formula	symmetry	theory	remark	alloy formation enthalpy from the C2/m parent compounds Y<sub>2</sub>O<sub>3</sub> and In<sub>2</sub>O<sub>3</sub> [meV atom⁻¹]
monoclinic In<sub>2</sub>Y<sub>4</sub>O<sub>9</sub>	Cm, no. 8	r2SCAN+D3(BJ)-ATM	doubtful: it includes the strain energy of another functional's geometry	36.34